r²SCAN gives TbNiGe2 (Cmcm) an electrons per atom (filled shells, Ge 4p) of 2.9 and a band centre from the Fermi level (filled shells, Ge 4p) of -3.66 eV.

r2SCAN+rVV10 gives CsLiThBr<sub>6</sub> (P-31c, No. 163) an electrons per atom (filled shells, Cs 5p) of 6.0, a band centre from the valence band top (filled shells, Cs 5p) of -6.23 eV, an electrons per atom (filled shells, Th 6d) of 2.1, an electrons per atom (filled shells, Th 5f) of 0.6, a band centre from the valence band top (filled shells, Th 5f) of -0.57 eV and an electrons per atom (filled shells, Br 4p) of 5.5.

r2SCAN+rVV10 predicts that CsLiPuCl<sub>6</sub> (P-31c, No. 163) has a site moments (Pu) of 3.85 μB.

HSE gives RaSrAl<sub>4</sub>O<sub>8</sub> (Imm2, No. 44) a computed band gap of 5.98 eV.

r²SCAN predicts that Ti(PO<sub>4</sub>)F (C2/c, No. 15) has a hydrostatic bulk modulus of 52.5 GPa.

r²SCAN gives Rb<sub>2</sub>AuBr<sub>5</sub> (I4mm, No. 107) a r2SCAN gap without the coupling of 1.06 eV.

r2SCAN+rVV10 gives SrLa2P (R3m) an electrons outside the atoms per formula unit of 0.25.

r²SCAN predicts that Ba<sub>2</sub>GeO<sub>4</sub> (Pna2<sub>1</sub>, No. 33) has an electrons per atom (filled shells, Ba 5p) of 5.9, a band centre from the valence band top (filled shells, Ba 5p) of -10.32 eV, an electrons per atom (filled shells, Ge 4s) of 0.5, a band centre from the valence band top (filled shells, Ge 4s) of -5.66 eV, an electrons per atom (filled shells, Ge 4p) of 1.0 and a band centre from the valence band top (filled shells, Ge 4p) of -2.92 eV.

r²SCAN predicts that Cs<sub>4</sub>(O<sub>2</sub>)<sub>6</sub>Cl (Im-3, No. 204) has a computed least direct gap of 0.60 eV.

r²SCAN gives TaNb<sub>4</sub>Cu<sub>4</sub>Si<sub>4</sub> (I4/m, No. 87) a reflectance (450 nm) of 47 %, a reflectance (550 nm) of 50 %, a reflectance (633 nm) of 52 % and a reflectance (650 nm) of 52 %.

r2SCAN+U+rVV10 predicts that MnTeCl6 (C2/m) has an energy of formation of -0.97 eV per atom.

r²SCAN predicts that LaMgAg4Al2 (R-3m) has an interband ε2 (3 eV) of 12 and an interband ε2 (5 eV) of 5.2.